An N atom (bonded to 2 C and Si, and to Hf of the surface) of intact adsorbed SiH3(NEt2) on hydroxylated monoclinic HfO2(-111), with 2.3 terminal OH and 2.3 bridging OH per nm² (coverage 0.76 per nm²) was studied in r2SCAN+rVV10, where its r(N-C) equals 1.49 Å, its r(N-Si) equals 1.86 Å, its N(adsorbate)-Hf(surface) bond distance equals 2.55 Å and its vertical position with respect to the top non-H surface atom prior to adsorption equals 0.7 Å.